Simulation summary

Calculations on rhombohedral RbK₂TiCl₆ (R-3) with r²SCAN+D3(BJ)-ATM (remark: doubtful: it includes the strain energy of another functional's geometry) yield a ΔH_mix relative to K₃TiCl₆ (R-3) and Rb₃TiCl₆ (R-3) of 11.09 meV atom⁻¹.